| Formula | Space group | System | Functional | Remark | Result |
|---|---|---|---|---|---|
| intermetallic NiTi2 | Fm-3m, No. 225 | - | LDA | - | density of electronic states g(E) within roughly 0.4 eV on either side of the Fermi level 1.635 states/eV per atom |
| dicopper antimonide (Cu2Sb) | - | (001)-cut slab, roughly 12 Å in thickness, outermost Sb sites occupied by Pb | PW91 | - | density of electronic states g(E) within roughly 0.2 eV on either side of the Fermi level 0.406 states/eV per atom |
| Sn3S2Se4 | R3, No. 146 | ultrathin sheet, 1-layer | r2SCAN | doubtful | conduction band minimum below the vacuum level 5.32 eV |
| hcp copper(0001) | - | thickness t = 10.6 Å | PBE+D3(BJ) | - | density of electronic states g(E) within roughly 0.2 eV on either side of the Fermi level 0.344 states/eV per atom |